Calculated properties

Within rev-vdW-DF2, Nb(CO)4/NbSi2(10-12) (Si-terminated) (remark: the surface itself rearranges) is found to have a d_min(Nb–Si), adsorbate Nb to surface Si of 2.60 Å, a shortest bond from adsorbate Nb to surface Nb of 3.10 Å, a d_min(C–Si), adsorbate C to surface Si of 1.90 Å, a d_min(C–Nb), adsorbate C to surface Nb of 2.18 Å, a d_min(O–Nb), adsorbate O to surface Nb of 2.25 Å and a max. Nb-C bond length (adsorbate) of 2.47 Å.

the reaction Mo(CH2CHCH2)Cp(CO)2(g) + 9 H2O2(g) → Mo(s) + 10 CO2(g) + 14 H2(g) was studied in ωB97M-V with measured sublimation enthalpies (remark: this method missed its lab check), where its change in enthalpy on reaction, ΔH, at 298 K equals -26.36 eV.

A Zn atom (bonded to 4 O; 3.47 Å from the defect) at an O vacancy (charge 0; the missing O was bonded to 1 In and 3 Zn; nearest metals In at 1.7 Å, Zn at 1.8 Å, Zn at 1.9 Å, Zn at 2.3 Å and Zn at 3.4 Å) in amorphous In-Zn-O with In:Zn = 1:3 was studied in r²SCAN (remark: such values missed their lab check; a learned potential made the glass; the sign means little, as η is near 1), where its QCC C_Q for Zn-67 equals -10.2 MHz and its quadrupole asymmetry parameter η equals 0.95.

Within PBE0-D3(BJ)/SMD//B3LYP-D4, the cleavage by aqueous H3PO4 of the Zr–N bond in a Zr(OH)3-NH2 cluster modeling the oxidized surface of zirconium nitride (3 extra explicit H2O, [etchant] = 1 M, incoming ligand coordinates to the metal first) (remark: this method missed its lab check; includes the metal's uptake of water; the metal may hold too few waters) is found to have a relative Gibbs energy of the pre-reactive complex (25 °C, separated reactants as zero) of -111.4 kJ/mol, a relative Gibbs energy of TS1 (Zr-O formation, 25 °C, separated reactants taken as zero) of -73.8 kJ/mol, a ΔG(INT1) at 25 °C relative to separated reactants (scissile bond intact, incoming non-water ligand coordinated to the metal) of -146.4 kJ/mol, a free energy of the second transition state (formation of the Zr–O bond) relative to the isolated reactants at 25 °C of -105.0 kJ/mol, a G(INT2) − G(separated reactants) at 25 °C (bond intact, new non-aqua ligand on the metal) of -144.3 kJ/mol and a G(TS3, Zr-N breaking + H transfer) − G(separated reactants) at 25 °C of -102.3 kJ/mol.

Within LDA, wurtzite AlN doped with 16.7% Gd on the cation sites ((0001) film, equibiaxial strain -1%, one SQS realization, cell contents Al40Gd8N48) (remark: the same calculation in r2SCAN+rVV10 missed its lab check) is found to have an electronic dielectric constant in the basal plane of 5.21 and an εzz^∞ (z ∥ c) of 5.35.

dissociation of adsorbed SiBr3Cl into SiBr3* and Cl* on Si-terminated Mo3Si(110) was studied in rev-vdW-DF2 (remark: this method missed its lab check; DFT didn't follow the whole path), where its forward barrier Ea,fwd, referenced to the adsorbed reactant equals 0.19 eV and its TS energy vs. gas-phase reactant equals -0.44 eV.

An In atom (bonded to 6 O at 2.06 to 2.33 Å) in InGaZnO4 quenched into the amorphous state at 3 K ps⁻¹ (melt-quench model no. 4, without defects) was studied in LAK on r²SCAN geometries (remark: such values missed their lab check, which had only other elements; a learned potential made the glass; the sign means little, as η is near 1), where its ¹¹⁵In NMR quadrupolar coupling parameter C_Q equals -225 MHz.

Within r²SCAN+rVV10, the reaction Ru(tmm)(CO)3 → C7H5O3Ru* + H* (by C-H scission; Ru(tmm)(CO)3 = tricarbonyl(trimethylenemethane)ruthenium) at a full inhibitor layer of HCOOH (bound by HCOOH → CHO2* + ½ H2; 7.6 per nm²) on clean ruthenium (0001) surface (1.57 nm² periodic slab model) (remark: not checked against measurements; the inhibitors move aside, over an unknown barrier) is found to have a reaction energy before product desorption, relative to the separated reactants of 2.28 eV.

CH3C(CH2)(CH3)N* dissociation to CH3C(CH3)N* + CH2* on Al3Ta(110)-Al was studied in r²SCAN+rVV10//rev-vdW-DF2 (remark: not checked against measurements), where its ΔEr (each adsorbed species calculated separately) equals 0.09 eV.

the aqueous oxidation of the In-P bond of In(OH)2(H2O)-PH2 (a cluster model of InP) by Cl2 (3 further explicit waters, etchant at 1 mol/L, multistep oxidation) was studied in ωB97M-V/C-PCM//B3LYP-D4 (remark: this method missed its lab check; includes the metal's uptake of water; the metal may hold too few waters), where its relative Gibbs energy of the pre-reactive complex (25 °C, separated reactants as zero) equals -3.3 kJ/mol, its Gibbs energy of the intermediate relative to the separated reactants (with the bond whole and no new group other than water on the metal after the oxidant has split, 25 °C) equals -243.7 kJ/mol, its ΔG_TS2 relative to the free reactants (In-P breaking, T = 25 °C) equals -235.1 kJ/mol and its relative Gibbs energy of the post-reaction complex (25 °C, separated reactants as zero) equals -375.8 kJ/mol.

Within optB88-vdW//rev-vdW-DF2, the C6H6 adsorbate layer on the mixed Mo–Si termination of tetragonal MoSi2(110) (periodic surface cell of 1.61 square nanometres) (remark: not checked against measurements) is found to have a mean adsorption energy (per adsorbate, negative for favorable adsorption) at a surface density of 0.6 nm⁻² of -0.82 eV, a mean adsorption energy (per adsorbate, negative for favorable adsorption) at a surface density of 1.2 nm⁻² of -0.82 eV, a mean adsorption energy (per adsorbate, negative for favorable adsorption) at a surface density of 1.9 nm⁻² of -0.82 eV, a mean adsorption energy (per adsorbate, negative for favorable adsorption) at a surface density of 2.5 nm⁻² of -0.78 eV, a mean adsorption energy (per adsorbate, negative for favorable adsorption) at a surface density of 3.1 nm⁻² of -0.77 eV and a mean adsorption energy (per adsorbate, negative for favorable adsorption) at a surface density of 3.7 nm⁻² of -0.73 eV.

The vacancy left by removing a top Cu atom (originally bonded to 3 Cl) and 1 Cl on CuCl(110) facet (in-plane supercell area: 1.60 nm2) was studied in RPBE//r²SCAN+rVV10 (remark: not checked against measurements; the whole slab distorted, so it may not be the real surface), where its change in energy once the other metal atoms can change sites equals -0.08 eV.

SiClCH2CHCH2 adsorbed on Si-terminated IrSi(011) (axes b < a < c) was studied in r²SCAN+rVV10//rev-vdW-DF2 (remark: the same calculation in rev-vdW-DF2 missed its lab check), where its energy of formation from CH4(g), SiH4(g), HCl(g) and H2(g) equals -0.35 eV.

Within ωB97X-D3(BJ), the reactant complex of the gas-phase ligand exchange CuI + SiH3N(CH3)2 → Cu(N(CH3)2) + SiH3I (singlet) is found to have a Si–I distance (bond formed in the reaction) of 4.94 Å and a Mayer bond order of the new Si–I bond made by the reaction of 0.00.

the gas-phase DEA reaction HfH2Cl2 + e⁻ → HfH2Cl⁻ + Cl was studied in B2GP-PLYP-D3(BJ)//ωB97X-D3(BJ) (remark: not checked against measurements), where its thermochemical onset at 0 K equals 4.85 eV.

CHNH2(ads) → NH2(ads) + CH(ads) on W(110) was studied in rev-vdW-DF2 (remark: this method missed its lab check), where its forward barrier Ea,fwd, referenced to the adsorbed reactant equals 0.48 eV.